{"compound": "cubic gallium phosphide", "system": "Mg interstitial defect (Mgᵢ)", "method": "DD-RSH-CAM", "remark": "a lower state may be missing; this method missed its lab check", "highest stable defect charge state [e]": 2, "lowest stable charge state [e]": 0.00}
{"compound": "Ta₄N₅ (tantalum nitride)", "space_group": "I4/m, #87", "system": "migration of the Si interstitial", "method": "HSE06 on r2SCAN geometries", "remark": "not checked against measurements; a hybrid on so coarse a k-mesh is unreliable in a metal", "migration barrier in all three dimensions [eV]": 4.52}
{"compound": "unsupported 6-cation-layer Hf₀.₅Zr₀.₅O₂ (101) slab cleaved from the tetragonal P42/nmc phase", "system": "indexed on a 3.6 × 3.6 × 5.2 Å cell, Hf and Zr in alternate planes, bare, doped with 1 Sr for Hf and 1 O vacancy per 45 Å² cell, dopants in the outermost cation layer", "method": "r2SCAN+rVV10", "remark": "not checked against measurements; the doped film is only metastable", "dopant solution energy (rocksalt SrO consumed, monoclinic HfO₂ formed) [eV per Sr]": -1.892, "dopant-induced shift in the vacuum-level step ΔE_vac (dopant side minus far side) [eV]": -0.26}
{"compound": "unsupported 6-cation-layer HfO₂ (001) slab cleaved from the tetragonal P42/nmc phase", "system": "indexed on a 3.6 × 3.6 × 5.2 Å cell, at +1.5% biaxial strain, bare", "method": "HSE06 on r2SCAN+rVV10 geometries", "remark": "not checked against measurements", "parent-crystal energy at the film's strain, referenced to the bulk monoclinic P21/c phase at zero strain [meV per cation]": 183.4}
{"compound": "half-Heusler MgPtSb", "space_group": "F-43m", "method": "LAK", "remark": "not checked against measurements", "total Fermi surface area, summed over both spins [Å⁻²]": 26.5, "mean Fermi velocity v_F [×10⁵ m/s]": 9.41, "density of states at the Fermi level [states/(eV atom)]": 0.395}
{"compound": "bare (111) surface of cubic bixbyite In₂O₃", "system": "reacted acetylacetone (enol) (split into C5H7O2 (on In) and H (on O)), coverage 0.56 per nm²", "method": "r2SCAN on r2SCAN+rVV10 geometries", "remark": "other products may be lower", "vacuum level with the adsorbate relative to that of the adsorbate-free surface [eV]": -0.59}
{"compound": "oxygen vacancy (V_O) in the vicinity of the β-Ga₂O₃(2̄01)/amorphous Al₂O₃ interface", "system": "1.9 Å into the amorphous Al2O3 from interface 2, at a site bonded to 3 Al, Fermi level at the VBM of β-Ga2O3, against O2 molecules", "method": "HSE06 hybrid DFT", "remark": "one site in one model; a lower structure may be missing; not checked against measurements", "formation energy, charge state +2 [eV]": -2.52}
{"compound": "near-interface H interstitial at Al₂O₃ on GaN(0001)", "system": "5.1 Å into the amorphous Al2O3 from interface 1, the Ga face, (0001), of GaN against Al2O3, bonded to 1 O at charge +1, bonded to 1 Al at charge -1", "method": "HSE06 hybrid DFT", "remark": "one site in one model; a metastable level; the H stays a proton, with its electrons on the stack's own atoms; this method missed its lab check; includes rebonding", "configuration coordinate displacement ΔQ for the 0/-1 transition [amu^½ Å]": 9.5}
{"compound": "the third transition state in the aqueous cleavage of the Si-N bond of SiF3-N(SiH3)2 (a cluster model of silicon nitride) by HF with H3PO4", "system": "3 further explicit waters, etchant at 1 mol/L, its parts already together, associative path; at this point: Si-O forms", "method": "ωB97M-V/SMD//B3LYP-D4", "Si-N Wiberg bond order (bond to the leaving group)": 0.48, "central Si atomic charge (IAO) [e]": 2.03, "intrinsic atomic orbital (IAO) charge of the departing nitrogen [e]": -1.11, "Wiberg bond index (WBI) for the incipient Si–O bond": 0.05}
{"compound": "amorphous In-Ga-O with In:Ga = 3:1", "system": "In atom (bonded to 6 O at 2.11 to 2.21 Å), defect-free, quenched sample 2", "method": "HSE06 on r2SCAN geometries", "remark": "such values missed their lab check, which had only other elements; a learned potential made the glass", "indium-115 quadrupolar coupling C_Q [MHz]": 78}
{"compound": "V_O in TiN(001)/m-HfO₂(010)/TiN(001) with 3.7×10¹⁴ cm⁻² extra O", "system": "10.0 Å from the electrode's outer plane at interface 1, in the monoclinic HfO2, at a site bonded to 3 Hf, 9.4×10¹³ per cm²", "method": "r2SCAN meta-GGA", "remark": "one site in one model; includes a wider rearrangement of the stack; not checked against measurements", "defect formation energy at the electrode Fermi level, referenced to O₂ molecules [eV]": 6.27, "scavenging energy of this site's O into the electrode onto an inner N site, the displaced N moving towards or into the interface (negative if favorable) [eV]": 7.19, "O scavenging energy with this site's O substituting at an already empty N site in the electrode (negative = energy gain) [eV]": 1.92, "relocation energy of oxygen from this site to the nearest interface (negative if favorable) [eV]": 3.95}
{"compound": "Cp adsorbed on Al/Ni-terminated NiAl(110) precovered with 12.8 Al per nm²", "system": "0.94 nm² cell", "method": "rev-vdW-DF2", "remark": "this method missed its lab check on clean surfaces", "formation energy relative to CH₄(g) and H₂(g) [eV]": 5.18, "change in adsorption energy relative to the clean surface (positive = weaker binding) [eV]": -0.20}